Crystal & Symmetry & System & Functional & Result \\
\hline
ZrAuAl2 & P4/mmm & - & r2SCAN & resistivity times mean free path, ρλ (in the basal plane) 14.17 10⁻¹⁶ Ω m²; resistivity times mean free path, ρλ (along c) 11.20 10⁻¹⁶ Ω m² \\
Mo$_2$RhTi$_3$ & P4/mmm & - & PBEsol & resistivity times mean free path, ρλ (in the basal plane) 6.023 10⁻¹⁶ Ω m²; resistivity times mean free path, ρλ (along c) 13.51 10⁻¹⁶ Ω m²; Poisson's ratio (Hill average) 0.384; longitudinal speed of sound in a polycrystal 5.686 km/s; transverse speed of sound in a polycrystal 2.466 km/s; elastic Debye temperature 336.6 K \\
AuCuPt$_2$ & I4/mmm & on the lattice of Pt2CuZn & r2SCAN & resistivity times mean free path, ρλ (in the basal plane) 7.336 10⁻¹⁶ Ω m²; resistivity times mean free path, ρλ (along c) 7.399 10⁻¹⁶ Ω m² \\
IrPt$_2$ & P$\bar{3}$m1 & - & optB88-vdW & resistivity times mean free path, ρλ (in the basal plane) 4.422 10⁻¹⁶ Ω m²; resistivity times mean free path, ρλ (along c) 4.478 10⁻¹⁶ Ω m² \\
AuLa$_2$ & R$\bar{3}$m & - & r2SCAN & resistivity times mean free path, ρλ (in the basal plane) 12.16 10⁻¹⁶ Ω m²; resistivity times mean free path, ρλ (along c) 16.91 10⁻¹⁶ Ω m² \\
As$_2$BaCoRu & I$\bar{4}$m2 & - & PBEsol & resistivity times mean free path, ρλ (in the basal plane) 16.80 10⁻¹⁶ Ω m²; resistivity times mean free path, ρλ (along c) 26.27 10⁻¹⁶ Ω m²; Poisson's ratio (Hill average) 0.268; longitudinal speed of sound in a polycrystal 4.497 km/s; transverse speed of sound in a polycrystal 2.533 km/s; elastic Debye temperature 310.1 K \\
OV$_2$ & P$\bar{3}$m1 & - & r2SCAN & resistivity times mean free path, ρλ (in the basal plane) 8.791 10⁻¹⁶ Ω m²; resistivity times mean free path, ρλ (along c) 37.85 10⁻¹⁶ Ω m² \\
BaCu$_2$Ni & R3m & on the lattice of BaIr2Ni & PBEsol & resistivity times mean free path, ρλ (in the basal plane) 10.77 10⁻¹⁶ Ω m²; resistivity times mean free path, ρλ (along c) 35.02 10⁻¹⁶ Ω m² \\